First-principles data

## MoW$_{2}$S$_{4}$Se$_{2}$ (space group Cm, no. 8), neutral Se monovacancy (next to 1 Mo and 2 W), 27-atom supercell
PBE+D3(BJ) results
average displacement of first-nearest-neighbor atoms away from the defect site: -0.030 angstrom
largest atomic shift in the host crystal: 0.101 angstrom

## ordered Ge$_{0.375}$Si$_{0.625}$ (space group Cm, no. 8), neutral Si monovacancy (site 5 of 5), 32-atom supercell
LDA results
average displacement of first-nearest-neighbor atoms away from the defect site: -0.113 angstrom
largest atomic shift in the host crystal: 0.389 angstrom